{"formula": "rhombohedral Al2In2P3As", "sg": "R3m", "case": "S(As) (next to 3 Al and 1 In), 1 out of 6", "xc": "DFT-HSE06", "computed width of the largest electronic gap close to EF [eV]": 1.133, "computed ε(lowest unoccupied) − ε(highest occupied) [eV]": 0.000, "max. atomic spin moment ms [μB]": 0.043}
{"formula": "tetragonal HfGeO4", "sg": "I41/a", "case": "H(O), 1 out of 16", "xc": "DFT-r2SCAN", "computed width of the largest electronic gap close to EF [eV]": 2.638, "computed ε(lowest unoccupied) − ε(highest occupied) [eV]": 0.789}
{"formula": "rhombohedral VCu3S3Se", "sg": "R3m", "xc": "DFT (LDA)", "computed width of the largest electronic gap close to EF [eV]": 0.923, "computed ε(lowest unoccupied) − ε(highest occupied) [eV]": 0.923}
{"formula": "hexagonal La2RbCsO4", "sg": "P-6m2", "case": "neutral v(Cs), 32 atoms per supercell", "xc": "DFT-HSE06", "remark": "doubtful: the k-mesh, or the interpolation on it, may be too coarse", "computed width of the largest electronic gap close to EF [eV]": 4.384}
{"formula": "Hf2S3Se", "case": "neutral v(Se) (site 2 of 2) in a sheet, 36 atoms per supercell", "xc": "DFT-HSE06", "computed width of the largest electronic gap close to EF [eV]": 2.012}
{"formula": "MgZnS2", "sg": "P3m1", "case": "Cu substituting for Mg, 1 in 9", "xc": "DFT-r2SCAN", "computed width of the largest electronic gap close to EF [eV]": 2.599, "computed ε(lowest unoccupied) − ε(highest occupied) [eV]": 0.000}
{"formula": "orthorhombic ZrSi3O8", "sg": "Cmmm", "case": "neutral v(O) (next to 3 Si), 24 atoms per supercell", "xc": "GW (G₀W₀@HSE06)", "remark": "doubtful", "computed width of the largest electronic gap close to EF [eV]": 3.219}
{"formula": "Pb4S3Te", "sg": "Pm", "case": "Bi substituting for Pb (site 1 of 4), 1 in 16", "xc": "DFT-HSE06", "computed width of the largest electronic gap close to EF [eV]": 0.540, "computed ε(lowest unoccupied) − ε(highest occupied) [eV]": 0.000}